First-principles data

Calculations on intermetallic CrPt2Pd (P4/mmm) with PBEsol+DMFT yield a max. long-lived d moment (PM state) of 3.694 Bohr magnetons and a maximum equal-time d-shell moment of 3.901 Bohr magnetons.
Calculations on Hf4C2AsSe (P-6m2) with HSEsol yield a D(E) averaged from about 0.2 eV below to about 0.2 eV above EF of 0.269 states/eV per atom.
With r2SCAN, we obtain for the (010) surface plane of TaMoN (tantalum molybdenum nitride) (Cm) (5.9 Å film) (remark: doubtful: the cells may differ in a second way, such as a distortion that only some of them made, so their differences needn't come from the stated change) a work function of 3.25 eV.
With PET-OMat-S (machine-learned potential), we obtain for the (010) surface plane of rubidium tin trichloride (Amm2) (19.0 Å film) (remark: doubtful: the cells may differ in a second way, such as a distortion that only some of them made, so their differences needn't come from the stated change) a γ_surf of 0.04 J m⁻².